- MgScHfFe in P4mm, neutral Hf antisite on the Fe site (Hf_Fe), relative to the pure elements, supercell of 32 atoms: PET-OMat-S (machine-learned potential) formation energy 1.89 eV